DFT results

crystal & symmetry & case & method & remark & result \\
\hline
NiPSe3 (nickel phosphorus triselenide) & C2/m, #12 & 2D sheet, 1 layer & rVV10 & not the ground state & work function Φ 5.0 eV \\
VNi5P & P4/mmm, #123 & - & GGA-PBEsol & - & volume per atom 11 A^3/atom \\
Ag5InF8 & C2/m, #12 & neutral F vacancy (VF) (site 1 of 3), 28-atom cell, from the pure elements & r²SCAN+rVV10+SOC & doubtful: it includes the strain energy of another functional's geometry & formation enthalpy 4.0 eV \\
FeIr3 & P4/mmm, #123 & - & GGA-PBEsol & - & average DOS within approximately ±0.4 eV of the Fermi level 1.086 states/eV per atom; largest atomic spin magnetic moment 2.275 Bohr magnetons \\
Na4GaI5 & C2/m & (100) surface, 6.6 Å film & HSE & - & VBM depth below vacuum 5.5 eV \\
L21 TiCu2Al & - & Nb incorporated on the Cu sublattice (NbCu), 1 in 16 & GGA-PBEsol & - & energy of substitution 1.3 eV \\
Cr2InCl6 & P-31m & - & GGA-PBEsol & - & average DOS within approximately ±0.2 eV of the Fermi level 0.715 states/eV per atom; spin polarisation near the Fermi level 100 %; G_VRH 6.76 GPa; modulus of elasticity (Hill average) 18.45 GPa; elastic tensor component C11 39.08 GPa; elastic tensor component C12 27.84 GPa \\
LaCoGe3 & I4mm & - & SG4 & - & average DOS within approximately ±0.4 eV of the Fermi level 0.393 states/eV per atom \\